Computed values

cubic perovskite potassium cadmium fluoride
functional: PBEsol+D3(BJ)
remark: doubtful: it includes the strain energy of another functional's geometry
enthalpy of formation: -2.41 eV per atom

Zn4S2SeTe in P-4m2, #115
functional: PET-OMat-S (machine-learned potential)
K0: 57 GPa